Task: estimate the DFT-LDA result for monoclinic Be₂Sn₂PbCdSe₆ [Pm] (remark: doubtful: it includes the strain energy of another functional's geometry).
Answer: enthalpy of mixing ΔH_mix from the P21/m end members PbSnBeSe₃ and CdSnBeSe₃ 10.39 meV/atom